Simulation summary

Task: estimate the DFT-LDA result for substitutional Na on the Li site in layered alpha-LiAlO2 (1 out of 16).
Answer: computed maximum gap around the Fermi energy 6.653 eV and computed occupied-unoccupied gap 6.653 eV

Task: estimate the DFT (PBE) result for the (100) surface of PtPdF8 [C2] (13.5 Å slab).
Answer: surface energy per unit area 0.4 J/m²

Task: estimate the DFT (PBEsol) result for substitutional N on the O site (site 5 of 8) in HfTi3O8 [Pm] (1 out of 16).
Answer: computed maximum gap around the Fermi energy 2.234 eV and computed occupied-unoccupied gap 0.331 eV

Q: What does PET-OMAD-S (machine-learned potential) give for the (100) surface of RbKS3 [Cmc21] (11.0 Å slab)?
A: The surface energy per unit area is 0.3 J/m².

Q: What does PW91 give for substitutional Si on the P site in cristobalite-type BPO4 [I-4] (1 out of 5) (remark: doubtful: it includes the strain energy of another functional's geometry)?
A: The substitution energy E_sub is 0.9 eV.

Q: What does DFT (PBEsol) give for Pt2AuAg [P2/m]?
A: The lattice constant a is 4.833 Å, the unit-cell edge length b is 2.785 Å, the unit-cell parameter c is 4.953 Å and the angle between the a and c axes of the conventional cell is 109.2 °.

Task: estimate the SevenNet-0 (machine-learned potential) result for Pb2ZrSnO6 [P4mm].
Answer: average volume per atom 15 Å³/atom

Task: estimate the r2SCAN meta-GGA result for the (100) surface of orthorhombic NiGe [Pnma] (10.6 Å slab).
Answer: computed energy band gap 0.0 eV